Calculated properties

hexagonal CrSi$_{2}$, +3% axial strain in the [0001] direction
functional: vdW-DF-cx
wavenumber of the lowest-lying optical phonon at the Brillouin zone centre (negative if imaginary): 203.1 1/cm